We ran scalar-relativistic MP2 on a pair of neutral Cl and Zn atoms in vacuum (lowest electronic state found, relative to the separated-atom limit) (remark: not checked against measurements) and found that its two-body interaction energy at 1.8 Å separation is -1.218 eV and its two-body interaction energy at 2 Å separation is -2.181 eV.
We ran r²SCAN on an interstitial O2 molecule in amorphous In-Ga-Zn oxide (In:Ga:Zn = 1:3:6) (at a site beside a void where it rests at charge 0 as a triplet O2 molecule, with O bonded to no metal, and O bonded to no metal) (remark: a learned potential made the glass; not checked against measurements, and a related check on crystals missed; one site in one model) and found that its effective electron–electron correlation energy U is -0.22 eV.